Formula  System  Functional  Remark  EB(In 3d) − ⟨EB(In 3d, defect-free film)⟩ [eV]
low-density non-crystalline InGaZnO4 (mass density 5.24 g/cm³)  In atom (with a share of the trapped electrons; neighbours O at 2.12, 2.12, 2.16 and 2.50 Å; nearest metal Zn at 2.69 Å; 1.7 Å from the defect) at an O vacancy holding one H (charge -1; as H on metal; the missing O was bonded to 2 In and 2 Zn; nearest metals In at 1.7 Å, Zn at 1.8 Å, In at 2.1 Å, Zn at 2.3 Å and Ga at 3.4 Å)  LAK ΔSCF on r²SCAN geometries  not checked against measurements; a learned potential made the glass; it may ionize in a larger cell; metals trap two of the electrons, and in HSE06 such forms are almost never as stable as charge +1; without the cell's charged background, about 0.2 eV higher per unit of positive charge  -0.76